interstitial O near the interface of amorphous HfO2 on amorphous In2O3, 1.4 Å into the amorphous In2O3 from interface 1, bonded to 2 In + 1 O at charge +2, bonded to 4 In at charge -2 / HSE06 (remark: one site in one model) / net spin polarization N↑ − N↓ in charge state -2: 0.00 μ_B / shortest interatomic distance from the O atom to a bonded neighbour, In, charge state -2: 2.098 Å / IAO atomic charge of O for the defect in charge state -2: -0.82 e
the second transition state in the aqueous cleavage of the Si-O bond of Si(OH)3-OGe(OH)3 (a cluster model of SiGe's oxide) by H2PO4⁻, 3 further explicit waters, etchant at 1 mol/L, associative path; at this point: Si-O breaks and 2 H transfers / B3LYP-D4/C-PCM / Si–O distance to the leaving group: 1.906 Å / magnitude of the imaginary vibrational frequency: 705 cm-1
the reaction CH3CH2I* → CH3CHI* + H* on Ru(0001) precovered with 4.9 I per nm², 1.02 nm² cell / RPBE//rev-vdW-DF2 (remark: the clean surface's value is doubtful) / ΔE_a,app (covered − clean), with gas-phase reference states: 1.97 eV
hydrogen-terminated InN(000-1) surface, reaction Ga(CH3)3(g) + H* → Ga(CH3)2* + CH4(g) (exchange with a surface group; the molecule's C atom bonds to the surface group's H atom, and the rest of the molecule stays on the surface) at a surface N atom, 3/4 ML H, 1.30 nm² supercell / transition-state theory on ωB97M-V//r2SCAN+rVV10 (remark: not checked against measurements) / log rate (base 10, s⁻¹ per free site) with the gas at 1 Torr as the initial state, at 400 °C: 0.6 / log rate (base 10, s⁻¹ per free site) with the gas at 1 Torr as the initial state, at 550 °C: 0.5 / log rate (base 10, s⁻¹ per free site) with the gas at 1 Torr as the initial state, at 700 °C: 0.5 / log10 of the rate coefficient in s⁻¹ for crossing the barrier out of the adsorbed state at 400 °C: 0.6 / log10 of the rate coefficient in s⁻¹ for crossing the barrier out of the adsorbed state at 550 °C: 3.0 / log10 of the rate coefficient in s⁻¹ for crossing the barrier out of the adsorbed state at 700 °C: 4.7
gaseous V(OH)(OEt)3, name: triethoxo(hydroxo)vanadium / binary-encounter-Bethe (BEB) theory on G0W0 levels//ωB97X-D3(BJ) (remark: not checked against measurements) / peak electron-impact total ionization cross section (TICS): 28.9 Å² / electron energy E_max at peak ionization cross section: 82 eV
amorphous indium gallium zinc oxide with an atomic ratio of In:Ga:Zn = 1:4:1, H atom (nearest O at 0.966 and 2.48 Å; its O has Ga at 1.94 Å (which has 6 O), In at 2.28 Å (6 O)) at an O vacancy with one H 3.0 Å away (charge 0; as a hydroxyl; the missing O was bonded to 1 In and 2 Ga; the metals nearest to the vacant site are Ga at 1.4 Å, In at 1.7 Å, Ga at 1.7 Å, Ga at 3.3 Å and Ga at 3.4 Å) / LAK on r2SCAN geometries (remark: a learned potential made the glass; it may ionize in a larger cell) / s-orbital spin population in the atom's PAW sphere: 0.000 electrons
rhodium aluminide (Pm-3m), K-on-Rh substitution (KRh), chemical-potential range limited by precipitation of the pure elements or by vacancies forming spontaneously, without other compounds as competing phases / RPBE on r2SCAN geometries (remark: not checked against measurements; may not be converged with the cell's size) / solution energy of K under Rh-rich conditions, relative to bulk K: 6.78 eV / solution energy of K under Al-rich conditions, relative to bulk K: 5.20 eV
O vacancy with added H and OH near the interface of nitrided SiO2 on the polar faces of 4H-SiC, nitrided SiO2/4H-SiC(0001) Si-face interface 1, 0.9 Å into the amorphous SiO2 / HSE06 (remark: one site in one model) / net spin polarization N↑ − N↓ in charge state 0: 0.00 μ_B
zinc-blende GaAs (F-43m), Mg on Ga's site next to interstitial Li, in its lowest form at each charge / r2SCAN / lowest eigenvalue of the elastic dipole tensor in charge state 0 (positive for lattice expansion): 5.7 eV / intermediate eigenvalue of the elastic dipole tensor in charge state 0 (positive for lattice expansion): 7.1 eV / P_1 in the 0 charge state (elastic dipole principal values ordered P_1 ≥ P_2 ≥ P_3, positive for dilatation of the crystal): 7.2 eV
amorphous InGaZnO4 surface with OH at an areal density of 6.9 nm⁻², Al atom (in C2H5Al; bonded to C, and to 3 O of the surface) of the adsorbed product of the step O-H* + O-AlEt2* → (O)2AlEt* + C2H6 (earlier: AlEt3 monomer binds at O-H and loses Et as C2H6), adsorbed at a surface density of 0.86 × 10¹⁴ per cm² / r2SCAN ΔSCF on r2SCAN+rVV10 geometries (remark: its lab check passed, but had no case like this; one small patch, and a learned potential made the glass; the surface is metastable, as it has a lower form; its calibration, in a metal, may not carry over; the product may have lower forms) / E_B(Al 2p3/2) (adsorbate-free surface E_vac = 0, calibrated to one experimental line): 78.00 eV
diffusion of silver along the Σ3 (112)[1-10] symmetrical tilt grain boundary in body-centered cubic molybdenum / RPBE (remark: the same calculation in r2SCAN missed its lab check) / migration energy of the substitutional silver–molybdenum vacancy complex along [1-10]: 1.45 eV / migration energy of the substitutional silver–molybdenum vacancy complex along [11-1]: 1.30 eV
dimolybdenum carbide (Pbcn), vacancy-assisted Mn migration, substituting for Mo, with an Mo vacancy partner, cell setting a < c < b / optB86b-vdW on r2SCAN geometries / local magnetic moment on Mn in the transition state: 2.45 μ_B